| formula | symmetry | case | theory | electron affinity [eV] |
|---|---|---|---|---|
| MgSnO2 | Ama2, No. 40 | (1 0 0) surface plane, thickness t = 14.5 Å | r²SCAN | 2.29 |